With DFT-PBE, we obtain for TaNb3S8 [P2/m, monoclinic] (+1.5% biaxial (001) strain at constant perpendicular cell length) a DOS near EF (about ±0.4 eV) of 0.564 states/eV per atom, an E(ε) − E(0) of 5.815 meV per atom and a ⟨σ∥⟩ (tension positive) of 3.091 GPa. Calculations on RuNbN2 [P2/m] with DFT-PBE yield a DOS near EF (about ±0.4 eV) of 0.412 states/eV per atom. Calculations on B27 TiSi with SCAN yield a DOS near EF (about ±0.4 eV) of 0.358 states/eV per atom. Calculations on Ir2NiCuAl8 [C222, orthorhombic] with DFT (r2SCAN) yield a DOS near EF (about ±0.4 eV) of 0.394 states/eV per atom. Calculations on TaW2MoS8 [Pmm2, orthorhombic] (uniaxial ε_[100] = -3%, ε⊥ = 0) with DFT (LDA) yield a DOS near EF (about ±0.4 eV) of 0.278 states/eV per atom, an E(ε) − E(0) of 12.78 meV per atom and a uniaxial stress (+ tensile, − compressive) of -8.405 GPa. Calculations on HfNbGe2O8 [I-4m2, tetragonal] with DFT (LDA) (remark: doubtful) yield a DOS near EF (about ±0.4 eV) of 0.301 states/eV per atom. With WC, we obtain for CoNb3S6 [P6_322, hexagonal] a DOS near EF (about ±0.4 eV) of 0.480 states/eV per atom. Calculations on Sr2Hf2Pb2Bi [Cc, monoclinic] (sheared by +3% between the [001] and [010] axes) with DFT-PBE yield a DOS near EF (about ±0.4 eV) of 0.730 states/eV per atom, an E(ε) − E(0) of 1.037 meV per atom and a τ of 0.364 GPa. Calculations on BaPbNb2O6 [P4/mmm, tetragonal] (P4/mmm ordered phase, 33% dissimilar pairs) with DFT-PBEsol yield a DOS near EF (about ±0.4 eV) of 0.285 states/eV per atom and an energy relative to the Fm-3m ordering of 3.602 meV per atom. With DFT (r2SCAN), we obtain for rocksalt CdTe a DOS near EF (about ±0.4 eV) of 0.282 states/eV per atom and an energy relative to wurtzite of 168.5 meV per atom. With DFT (r2SCAN), we obtain for WMoAl10 [P312] a DOS near EF (about ±0.4 eV) of 0.176 states/eV per atom. Calculations on MgV2O4 [I41/amd] with vdW-DF-cx yield a DOS near EF (about ±0.4 eV) of 0.622 states/eV per atom. With LAK, we obtain for Nb8CN7 [C2/m, monoclinic] a DOS near EF (about ±0.4 eV) of 0.260 states/eV per atom. Calculations on HfMoTe4 [Pm] (on the lattice of TiMoTe4) with PBE+D3(BJ) yield a DOS near EF (about ±0.4 eV) of 0.491 states/eV per atom. With PBE+D3(BJ), we obtain for SnPt3SSe7 [P3m1] (+2.4% biaxial strain in the (0001) plane) a DOS near EF (about ±0.4 eV) of 0.238 states/eV per atom, an E(ε) − E(0) of 11.85 meV per atom and a ⟨σ∥⟩ (tension positive) of 3.727 GPa. With DFT-PBE, we obtain for Cr2HfCN2 [P3m1, trigonal] a DOS near EF (about ±0.4 eV) of 0.594 states/eV per atom, a spin polarisation of the electronic states near the Fermi level of 48.51 % and a largest local magnetic moment (spin contribution) of 2.533 μ_B. With DFT-PBE, we obtain for CuCo2P2I2 [F-43m] (on the lattice of CuRh2P2I2) a DOS near EF (about ±0.4 eV) of 0.541 states/eV per atom, a spin polarisation of the electronic states near the Fermi level of -39.04 % and a largest local magnetic moment (spin contribution) of 0.436 μ_B. With DFT-PBEsol, we obtain for ZrNbN2 [Imma] a DOS near EF (about ±0.4 eV) of 0.382 states/eV per atom. With DFT-PBEsol, we obtain for D024 HfPt3 [P63/mmc] a DOS near EF (about ±0.4 eV) of 0.213 states/eV per atom. With DFT-PBE, we obtain for Ti2VWSi8 [C222] (-2% biaxial strain in the (001) plane) a DOS near EF (about ±0.4 eV) of 0.363 states/eV per atom, an E(ε) − E(0) of 14.91 meV per atom and a ⟨σ∥⟩ (tension positive) of -8.871 GPa. With DFT (LDA), we obtain for Si2GeSn [Cm] (+1% uniaxial strain along [100]) a DOS near EF (about ±0.4 eV) of 0.120 states/eV per atom. Calculations on Co2Ir2NiCu3 [P1] with LAK yield a DOS near EF (about ±0.4 eV) of 0.708 states/eV per atom, a spin polarisation of the electronic states near the Fermi level of -39.13 % and a largest local magnetic moment (spin contribution) of 2.160 μ_B. With RPBE, we obtain for PbSi6C7 [R3m, rhombohedral] (-1.5% biaxial (0001) strain at constant perpendicular cell length) a DOS near EF (about ±0.4 eV) of 0.038 states/eV per atom. With PBE+D3(BJ), we obtain for NbWMo2S8 [P3m1, trigonal] (remark: doubtful: the average over energy may be far from the value at the Fermi level itself, and can even change the other way) a DOS near EF (about ±0.4 eV) of 0.189 states/eV per atom. With PBE+D3(BJ), we obtain for NbW2MoS8 [Pmm2, orthorhombic] a DOS near EF (about ±0.4 eV) of 0.240 states/eV per atom. With DFT (LDA), we obtain for IrMn [P4/mmm, tetragonal] ((001) in-plane biaxial strain of -2.4%) a DOS near EF (about ±0.4 eV) of 1.077 states/eV per atom, a largest local magnetic moment (spin contribution) of 1.093 μ_B, an E(ε) − E(0) of 26.77 meV per atom and a ⟨σ∥⟩ (tension positive) of -15.10 GPa. With PBE+D3(BJ), we obtain for As8Se9 [R-3m, rhombohedral] (using the As8Te9 cell parameters) (remark: doubtful) a DOS near EF (about ±0.4 eV) of 0.137 states/eV per atom. With DFT-PBE, we obtain for Hf4ZrW3C8 [Cm, monoclinic] ((001) in-plane biaxial strain of -1.2%) a DOS near EF (about ±0.4 eV) of 0.256 states/eV per atom. Calculations on MoReSn2S8 [P3m1, trigonal] (+2.4% [11-20] uniaxial strain) with PBE+D3(BJ) yield a DOS near EF (about ±0.4 eV) of 0.216 states/eV per atom, an E(ε) − E(0) of 4.327 meV per atom and a uniaxial stress (+ tensile, − compressive) of 3.109 GPa. Calculations on NbTe2 [Pa-3, cubic] (using the ReTe2 cell parameters) with AM05 yield a DOS near EF (about ±0.4 eV) of 1.172 states/eV per atom. Calculations on HfZr6CN6 [Cm, monoclinic] ((100) in-plane biaxial strain of +1.5%) with DFT-PBE yield a DOS near EF (about ±0.4 eV) of 0.302 states/eV per atom. Calculations on AuInSn [Amm2, orthorhombic] (-2% [001] uniaxial strain) with DFT (LDA) yield a DOS near EF (about ±0.4 eV) of 0.386 states/eV per atom.